Computed values

crystal & space group & system & theory & mean distance to the nearest neighbour [Å] & mean distance from the Cu site to its 12 nearest neighbours [Å] \\
\hline
hexagonal CuCo & P-6m2, hexagonal & using the RhCo cell parameters & DFT-PBE & 2.600 & 2.628 \\